strained cells' stresses (r2SCAN+rVV10) predicts that K3AsSe3 (P213) has a longitudinal modulus used as AMSET input of 29 GPa.

strained cells' stresses (r2SCAN) gives CuCdAlTe3 (C2221) (temperature: 600, bands: hse06, carriers: electrons, doping: 19) a longitudinal modulus used as AMSET input of 78 GPa.

strained cells' stresses (r2SCAN+rVV10) predicts that Li2SnSe3 (Cc) has a longitudinal modulus used as AMSET input of 47 GPa.

strained cells' stresses (r2SCAN+rVV10) gives GeSiO3 (R-3) a longitudinal modulus used as AMSET input of 106 GPa.

strained cells' stresses (r2SCAN) predicts that Bi2Mg4O9 (P-3c1) has a longitudinal modulus used as AMSET input of 243 GPa.

strained cells' stresses (r2SCAN) predicts that Ga2SbP (I-42d) has a longitudinal modulus used as AMSET input of 128 GPa.

strained cells' stresses (r2SCAN) gives AZTS (I-42m) a longitudinal modulus used as AMSET input of 86 GPa.

strained cells' stresses (r2SCAN+rVV10) predicts that HgCd4Ga2Se8 (I-4m2) (temperature: 600, bands: hse06, carriers: electrons, doping: 19) has a longitudinal modulus used as AMSET input of 67 GPa.

strained cells' stresses (r2SCAN) predicts that Cu2Ga2SeS3 (C2) (temperature: 900, bands: hse06, carriers: holes, doping: 19) has a longitudinal modulus used as AMSET input of 131 GPa.

strained cells' stresses (r2SCAN+rVV10) predicts that chalcopyrite copper gallium ditelluride (temperature: 600, carriers: electrons, doping: 19) has a longitudinal modulus used as AMSET input of 96 GPa.

strained cells' stresses (r2SCAN+U) predicts that Ba3SrMo4O16 (P1) has a longitudinal modulus used as AMSET input of 102 GPa.

strained cells' stresses (r2SCAN+rVV10) predicts that Ag2InGaTe4 (I-4) has a longitudinal modulus used as AMSET input of 67 GPa.

strained cells' stresses (r2SCAN) predicts that Cu2In2SiS6 (C2) (temperature: 600, bands: hse06, carriers: holes, doping: 19) has a longitudinal modulus used as AMSET input of 92 GPa.

strained cells' stresses (r2SCAN) gives Ba3(AsO4)2 (R-3m) a longitudinal modulus used as AMSET input of 126 GPa.

strained cells' stresses (r2SCAN+rVV10) gives BiScO4 (P2/c) a longitudinal modulus used as AMSET input of 244 GPa.

strained cells' stresses (r2SCAN) gives Zn3Se2S (Cc) a longitudinal modulus used as AMSET input of 112 GPa.

strained cells' stresses (r2SCAN) gives MgCd7O8 (P3m1) a longitudinal modulus used as AMSET input of 132 GPa.

strained cells' stresses (r2SCAN+rVV10) gives Bi2OSe2 (C2/m) (temperature: 600, bands: hse06, carriers: electrons, doping: 19) a longitudinal modulus used as AMSET input of 52 GPa.

strained cells' stresses (r2SCAN+rVV10) predicts that ZnIn3AsSe4 (P1) has a longitudinal modulus used as AMSET input of 64 GPa.

strained cells' stresses (r2SCAN) predicts that Li2HgSiSe4 (I-42m) has a longitudinal modulus used as AMSET input of 60 GPa.

strained cells' stresses (r2SCAN) predicts that Cu2Al2TeS3 (C2) has a longitudinal modulus used as AMSET input of 123 GPa.

strained cells' stresses (r2SCAN) predicts that Ag2CdGeTe4 (I-4) has a longitudinal modulus used as AMSET input of 62 GPa.

strained cells' stresses (r2SCAN) gives LiCuIn2Se4 (I-4) a longitudinal modulus used as AMSET input of 71 GPa.

strained cells' stresses (r2SCAN+rVV10) predicts that K2ZrTe3 (P21/c) has a longitudinal modulus used as AMSET input of 27 GPa.

strained cells' stresses (r2SCAN+rVV10) predicts that Ga4GeSb2Te (I-42m) has a longitudinal modulus used as AMSET input of 101 GPa.

strained cells' stresses (r2SCAN) predicts that RbLaSe4 (P4/nbm) has a longitudinal modulus used as AMSET input of 57 GPa.

strained cells' stresses (r2SCAN+rVV10) predicts that sulvanite-type copper vanadium telluride (P-43m) (temperature: 600, carriers: electrons, doping: 19) has a longitudinal modulus used as AMSET input of 67 GPa.

strained cells' stresses (r2SCAN+rVV10) predicts that gallium(III) antimonide-I has a longitudinal modulus used as AMSET input of 103 GPa.

strained cells' stresses (r2SCAN+rVV10) gives Cu2Ga2Te3S (C2) a longitudinal modulus used as AMSET input of 104 GPa.

strained cells' stresses (r2SCAN+rVV10) gives Sc2GeTe4 (C2/m) (temperature: 600, bands: hse06, carriers: holes, doping: 19) a longitudinal modulus used as AMSET input of 76 GPa.

strained cells' stresses (r2SCAN+rVV10) predicts that Mg4GeSi (R-3m) (temperature: 300, bands: hse06, carriers: holes, doping: 19) has a longitudinal modulus used as AMSET input of 125 GPa.

strained cells' stresses (r2SCAN) predicts that InGa3Se4 (P63mc) has a longitudinal modulus used as AMSET input of 40 GPa.